Calculated properties

K2MoO2S2 [C2/c], Sb substituting for S, 1 in 8; r2SCAN+rVV10; substitution energy: 3.33 eV
ZrCu₂Ga [Fm3̄m], Si substituting for Ga, 1 in every 8 substituted; r²SCAN; substitution energy: 0.55 eV
Nb₂PtRh₅ [Fmm2], short dopant–dopant distance; r²SCAN; shortest distance between the two Pt atoms: 2.760 Å
IrSF [P3m1], sheet, number of layers: 4; EV93 (remark: doubtful: the gap is so narrow that the bands may be crossed or inverted); calculated band gap: 0.04 eV
Cr3Si-type Mo₃Al, Mg substituting for Al, 1 in every 8 substituted; HSE; density of states within about 0.4 eV of the Fermi level: 0.340 states/eV per atom
Ba₃LaO₄ [C2/m]; r2SCAN+D3(BJ)-ATM; density of states within about 0.2 eV of the Fermi level: 0.225 states/eV per atom
La₃CdAlS₇ [P6₃], neutral Li interstitial defect, supercell of 24 atoms; GGA-PBEsol; calculated widest gap near the Fermi level: 2.132 eV; calculated gap between filled and empty levels: 0.000 eV
ScTeSe₄ [C2/m], sheet, 1-layer; HSE06+D3(BJ); work function: 6.16 eV
PtNi₅ [P4/mmm]; GGA-PBEsol; formation energy: 0.01 eV/atom
ZrPd₆In [P4/mmm]; AM05; density of states within about 0.4 eV of the Fermi level: 0.458 states/eV per atom
LaCo₂AsN(100) surface [Cmcm], 5.6 Å thick film; HSE (remark: doubtful: it includes the strain energy of another functional's geometry); surface energy: 1.43 J/m2
InAl₅PAs₅ [P3m1], Sn substituting for In, 1 in every 4 substituted; r²SCAN; substitution energy: 1.41 eV
InN, Mn substituting for In, 1 in every 18 substituted; LDA (remark: doubtful: it includes the strain energy of another functional's geometry); substitution energy: 0.57 eV
Ge₂BiInTe₅ [P3m1], Ga substituting for In, 1 in every 4 substituted; HSE; density of states within about 0.4 eV of the Fermi level: 0.216 states/eV per atom
r-BN, neutral B interstitial, supercell of 50 atoms; OFR2; net spin moment of the cell: 1 μB; largest spin moment on one atom: 0.236 μB
HfTaSi2C4 [P3m1]; GGA-PBEsol; formation energy: -0.03 eV/atom